Q: What does LDA+U give for tantalum niobium oxide (TaNbO5) in P2/m?
A: The atomic volume is 16.3 Å³ per atom.

Task: estimate the PBE+D3 result for the (10-10) surface of indium gallium bismuth iodide (InGaBiI) in P63mc (8.8 Å thick).
Answer: E_vac − EF 4.50 eV

Q: What does TPSS give for the (0001) surface of alpha-quartz O2Si in P3221 (7.3 Å thick)?
A: The conduction band minimum below the vacuum level is 4.68 eV.
Measurements on O2Si (phase not stated) find an electron affinity of 0.9 eV.

Q: What does MACE-MPA-0 (machine-learned potential) give for strontium lead titanium oxide (SrPbTi2O6) in Fm-3m?
A: The atomic volume is 12.4 Å³ per atom.